Computed values

## interstitial nitrogen at an asymmetric 70° grain boundary in hexagonal close-packed ruthenium, boundary planes (10 -6 -4 1)/(8 -6 -2 -9), site ranked 1 of 130 from the most stable by a learned potential, 0.99 solute atoms per nm²
DFT-PBEsol results
remark: not checked against measurements
segregation energy from its most stable site in bulk Ru (negative if bound): -2.20 eV